r²SCAN0 predicts that TiSiO4 in Cmmm (under uniaxial strain of -2.25% in the [100] direction, other dimensions fixed) has a calculated direct band gap of 3.767 eV. DFT (PBEsol) gives BaCaVO4 in I4mm (+1.5% biaxial strain in the (100) plane) (remark: doubtful: the k-mesh, or the interpolation on it, may be too coarse) a mean density of states in a window of roughly ±0.2 eV centred on EF of 0.382 states/eV per atom.